mBEEF gives the (0001) surface of Mg3Zr4 (P63/m) (5.0 Å film) (remark: doubtful: it includes the strain energy of another functional's geometry) a specific surface energy of 1.15 J/m².
TASK predicts that the Mg_Tl defect in SnTl2HgI4 (C2/m, #12) (doped with 25% magnesium) (remark: doubtful: the cells may differ in a second way, such as a distortion that only some of them made, so their differences needn't come from the stated change) has a total spin moment per cell of 1 Bohr magnetons and a largest single-site spin moment (m_max) of 0.352 Bohr magnetons.
PBEsol predicts that Bi substituting for Sn (site 3 of 3) in ScFe6Sn6 (P6/mmm) (1 in 18) has an electronic density of states near the Fermi level (within about 0.4 eV) of 0.853 states/eV per atom, a near-EF spin polarization of -32.96 %, a total spin moment per cell of 35.26 Bohr magnetons and a largest single-site spin moment (m_max) of 2.148 Bohr magnetons.
GAM predicts that the neutral Va_Cu defect (10-fold site) in Cu2NiLa (R3m, #160) (32-atom supercell, elemental reference states) (remark: doubtful: it includes the strain energy of another functional's geometry) has an E_form of 0.61 eV.
HSE06 gives MgAgGaSe3 (Cm) a formation energy of -0.83 eV/atom.
PBEsol predicts that the neutral Va_Sb defect in AgAu5Sb (P4/mmm, #123) (28-atom supercell, elemental reference states) has an E_form of 1.28 eV.
PBEsol gives the Cd_In defect in In2Ir2Sr (I4/mmm, #139) (1 of 10 replaced) an energy of substitution of 0.54 eV.
LDA predicts that the Pb_In defect (9-fold site) in In5Ag (I4/mcm, #140) (1 of 20 replaced) (remark: doubtful: it includes the strain energy of another functional's geometry) has an energy of substitution of 0.17 eV.
LDA predicts that Si substituting for Sb in a sheet of SbSe2 (1 in 12) has a work function φ of 5.55 eV.
MACE-MPA-0 (machine-learned potential) gives RuSrGe3 (I4mm, #107) a C44 of 31.62 GPa, a polycrystalline Poisson's ratio ν (Hill average) of 0.328, an isotropic aggregate VP of 4.272 km/s, an isotropic aggregate VS of 2.159 km/s and a θD from the mean sound velocity of 261.3 K.
PBEsol gives Pr2O2S (P-3m1) a volume per atom of 17.4 Å^3/atom.
PBEsol gives AlGa2Zr (I-4m2, #119) an electronic density of states near the Fermi level (within about 0.4 eV) of 0.308 states/eV per atom.